{"formula": "NbSSe", "sg": "P63mc", "xc": "GFN1-xTB (tight binding)", "D(E) averaged from about 0.2 eV below to about 0.2 eV above E_F [states/eV per atom]": 1.491}
{"formula": "Fe2CoCu", "sg": "P2/m", "case": "(001)-plane biaxial strain: +3.6%, cell clamped out of plane", "xc": "GGA-PBEsol", "D(E) averaged from about 0.2 eV below to about 0.2 eV above E_F [states/eV per atom]": 0.967, "average electron speed at the Fermi level [10⁵ m/s]": 2.747, "degree of spin polarisation around E_F [%]": -61.68, "largest on-site spin moment [Bohr magnetons]": 2.636}
{"formula": "AgBiAsI", "sg": "Pm", "case": "at 1.5 GPa", "xc": "GGA-PBEsol", "D(E) averaged from about 0.2 eV below to about 0.2 eV above E_F [states/eV per atom]": 0.258}
{"formula": "Ta4MoS10", "case": "nanosheet", "xc": "GGA-PBE", "D(E) averaged from about 0.2 eV below to about 0.2 eV above E_F [states/eV per atom]": 0.505}
{"formula": "WRu3", "sg": "Pm-3m", "case": "in the unit cell of NbRu3", "xc": "GGA-PBE", "D(E) averaged from about 0.2 eV below to about 0.2 eV above E_F [states/eV per atom]": 0.903, "average electron speed at the Fermi level [10⁵ m/s]": 4.877, "shear modulus (VRH average) [GPa]": 155.8, "polycrystalline Young's modulus (Hill) [GPa]": 394.6, "elastic stiffness c11 [GPa]": 416.0, "elastic stiffness c12 [GPa]": 213.8}
{"formula": "ordered Zr0.5Hf0.5N", "sg": "Pmmn", "case": "in the unit cell of ZrTiN2", "xc": "DFT-LDA", "D(E) averaged from about 0.2 eV below to about 0.2 eV above E_F [states/eV per atom]": 0.269}
{"formula": "Nb3Mo3AgAl", "sg": "Pmm2", "case": "uniaxial strain ∥ [010]: +2.4%", "xc": "DFT-LDA", "D(E) averaged from about 0.2 eV below to about 0.2 eV above E_F [states/eV per atom]": 1.083}
{"formula": "NiWMo2", "sg": "Cmm2", "case": "ε = +1.6% along [100], all other strain components zero", "xc": "GGA-PBEsol", "D(E) averaged from about 0.2 eV below to about 0.2 eV above E_F [states/eV per atom]": 0.801, "average electron speed at the Fermi level [10⁵ m/s]": 4.536, "strain energy [meV atom⁻¹]": 3.956, "applied uniaxial stress (σ > 0 for tension) [GPa]": 5.875}